Compound & Symmetry & Case & Functional & Result & observed \\
\hline
TaSbNb2C2S2 & Pmn21 & 2 + 2 superlattice & GGA-PBEsol & density 8.344 g/cm³; mean distance to the nearest neighbour 2.340 Å; lattice constant a 3.094 Å; lattice constant b 6.310 Å; lattice constant c 11.76 Å; mean distance from Ta to its 6 nearest neighbours 2.458 Å & - \\
BGaIn$_2$P$_4$ & P-4m2 & 3 + 3 superlattice & GGA-PBE & density 4.332 g/cm³; mean distance to the nearest neighbour 2.327 Å; lattice constant a 3.820 Å; lattice constant c 34.21 Å; mean distance from Ga to its 4 nearest neighbours 2.359 Å; mean distance from B to its 4 nearest neighbours 2.166 Å & - \\
GaSb-I & - & - & GGA-PBE & density 5.297 g/cm³; mean distance to the nearest neighbour 2.691 Å; lattice constant a 6.216 Å; mean distance from Ga to its 4 nearest neighbours 2.691 Å & density = 5.613 g/cm³ (zincblende), a = 6.096 Å (zincblende, 298 K) \\
ordered SrTe$_{0.25}$Se$_{0.75}$ & Pm-3m & - & GGA-PBE & density 4.497 g/cm³; mean distance to the nearest neighbour 3.208 Å; lattice constant a 6.415 Å; mean distance from Sr to its 6 nearest neighbours 3.208 Å & - \\
MoS$_2$Se$_2$Ta & P3m1 & 4 + 4 superlattice & rev-vdW-DF2 & density 6.924 g/cm³; mean distance to the nearest neighbour 2.506 Å; lattice constant a 3.308 Å; lattice constant c 25.25 Å; mean distance from Se to its 3 nearest neighbours 2.553 Å; mean distance from S to its 3 nearest neighbours 2.459 Å & - \\
Bi$_2$DyLuPt$_2$ & P-4m2 & 1 + 1 superlattice & GGA-PBE & density 12.51 g/cm³; mean distance to the nearest neighbour 2.900 Å; lattice constant a 4.755 Å; lattice constant c 6.728 Å; mean distance from Lu to its 4 nearest neighbours 2.875 Å; mean distance from Dy to its 4 nearest neighbours 2.951 Å & - \\
GePbS$_2$Se$_2$Sn$_2$ & P4/mmm & 1 + 1 superlattice & LDA & density 6.466 g/cm³; mean distance to the nearest neighbour 2.781 Å; lattice constant a 4.070 Å; lattice constant c 11.46 Å; mean distance from Pb to its 6 nearest neighbours 2.925 Å; mean distance from Ge to its 6 nearest neighbours 2.822 Å & - \\
AgAlCuPt & P4/mmm & 1 + 1 superlattice & LDA & density 11.80 g/cm³; mean distance to the nearest neighbour 2.624 Å; lattice constant a 3.888 Å; lattice constant c 7.323 Å; mean distance from Pt to its 12 nearest neighbours 2.657 Å; mean distance from Ag to its 12 nearest neighbours 2.737 Å & - \\
Bi$_2$FeO$_6$Sc & R3 & 2 + 2 superlattice & GGA-PBE & density 7.496 g/cm³; mean distance to the nearest neighbour 2.071 Å; lattice constant a 5.718 Å; lattice constant c 28.86 Å; mean distance from Fe to its 6 nearest neighbours 2.102 Å; mean distance from Sc to its 6 nearest neighbours 2.131 Å & - \\
WZ AlAs & - & - & GGA-PBE & density 3.587 g/cm³; mean distance to the nearest neighbour 2.481 Å; lattice constant a 4.047 Å; lattice constant c 6.651 Å; mean distance from As to its 4 nearest neighbours 2.484 Å & AlAs (cubic, F-43m): density = 3.76 g/cm³ (300 K) \\
B$_4$CoFePdPt & Pm & 1 + 1 superlattice & LDA & density 10.79 g/cm³; mean distance to the nearest neighbour 1.958 Å; lattice constant a 3.892 Å; lattice constant b 3.040 Å; lattice constant c 5.980 Å; β of the conventional cell 90.06 ° & - \\
MoN$_2$V & P-3m1 & - & GGA-PBE & density 7.724 g/cm³; mean distance to the nearest neighbour 2.101 Å; lattice constant a 2.812 Å; lattice constant c 5.489 Å; mean distance from V to its 6 nearest neighbours 2.075 Å & - \\
InAlO3 & Cm & - & GGA-PBEsol & density 5.540 g/cm³; mean distance to the nearest neighbour 1.900 Å; lattice constant a 12.00 Å; lattice constant b 3.097 Å; lattice constant c 6.396 Å; β of the conventional cell 106.8 ° & - \\
ordered SnTe$_{0.25}$Se$_{0.25}$S$_{1.5}$ & C2 & 2 + 2 superlattice & r²SCAN & density 3.895 g/cm³; mean distance to the nearest neighbour 2.453 Å; lattice constant a 11.60 Å; lattice constant b 5.967 Å; lattice constant c 21.53 Å; β of the conventional cell 91.24 ° & - \\
ordered Ba$_{1.5}$Sr$_{0.5}$Sb & Immm & - & GGA-PBE & density 4.793 g/cm³; mean distance to the nearest neighbour 3.556 Å; lattice constant a 5.224 Å; lattice constant b 5.277 Å; lattice constant c 18.68 Å; mean distance from Sb to its 9 nearest neighbours 3.688 Å & - \\
AsIn$_4$N$_2$Sb & Pmm2 & 1 + 1 superlattice & GGA-PBEsol & density 6.374 g/cm³; mean distance to the nearest neighbour 2.335 Å; lattice constant a 3.712 Å; lattice constant b 8.131 Å; lattice constant c 5.904 Å; mean distance from Sb to its 4 nearest neighbours 2.824 Å & - \\
3R-WSe2 & R3m & - & PBE+D3(BJ) & density 9.514 g/cm³; mean distance to the nearest neighbour 2.536 Å; lattice constant a 3.285 Å; lattice constant c 19.14 Å; mean distance from Se to its 3 nearest neighbours 2.536 Å & WSe2 (hexagonal, P63/mmc): density = 9.2 g/cm³ (298 K) \\
ordered Ba$_{0.5}$Sr$_{0.5}$O$_2$ & Pmmn & 2 + 2 superlattice & r²SCAN & density 5.245 g/cm³; mean distance to the nearest neighbour 1.867 Å; lattice constant a 3.656 Å; lattice constant b 6.787 Å; lattice constant c 7.373 Å; mean distance from Ba to its 10 nearest neighbours 2.753 Å & - \\
VSnSe2S2 & P-3m1 & 4 + 4 superlattice & PBE+D3(BJ) & density 5.186 g/cm³; mean distance to the nearest neighbour 2.534 Å; lattice constant a 3.564 Å; lattice constant c 22.81 Å; mean distance from S to its 3 nearest neighbours 2.492 Å; mean distance from Se to its 3 nearest neighbours 2.594 Å & - \\
Pt2GeSi & Pmn21 & - & GGA-PBE & density 12.64 g/cm³; mean distance to the nearest neighbour 2.482 Å; lattice constant a 3.653 Å; lattice constant b 5.806 Å; lattice constant c 6.078 Å; mean distance from Pt to its 6 nearest neighbours 2.578 Å & - \\
S$_4$Se$_4$Sn$_2$WZr & C2/m & 1 + 1 superlattice & r²SCAN & density 5.222 g/cm³; mean distance to the nearest neighbour 2.539 Å; lattice constant a 12.91 Å; lattice constant b 7.763 Å; lattice constant c 7.237 Å; β of the conventional cell 123.0 ° & - \\
O$_4$TiW & P-42$_1$m & 2 + 2 superlattice & GGA-PBE & density 7.337 g/cm³; mean distance to the nearest neighbour 1.981 Å; lattice constant a 4.801 Å; lattice constant c 5.807 Å; mean distance from Ti to its 6 nearest neighbours 2.036 Å; mean distance from W to its 6 nearest neighbours 1.988 Å & - \\